DFT results

| formula | symmetry | case | theory | result |
|---|---|---|---|---|
| C₂MgN₂Se₂ | P2₁/c | at 3 GPa | r2SCAN+D3(BJ) | volume per atom 16.8 A^3/atom |
| VTe | Cmcm | +2% (001) biaxial strain, out-of-plane dimension fixed | GGA-PBEsol | largest on-site spin moment 1.903 μ_B; strain energy 9.688 meV/atom; average in-plane normal stress (+ tensile, − compressive) 3.789 GPa |
| Y2Pd3ZnSi4 | P-4m2 | -2% biaxial strain in the (001) plane | r²SCAN | lattice strain perpendicular to the (001) planes 3.211 % |
| CoPtAgCu | Pmm2 | - | r2SCAN+rVV10 | net magnetic moment μ 0.56 μB per atom |